Calculated properties

formula  space group  theory  E<sub>f</sub> [eV/atom]  experimental value
Mg2As2O5  C2/c  PBE  -1.87  -
K<sub>2</sub>O<sub>6</sub>S<sub>2</sub>  P-3m1  PBE  -1.61  K2O6S2 (P321): formation enthalpy = -413.6 kcal/mol, or -1.794 eV/atom (298 K)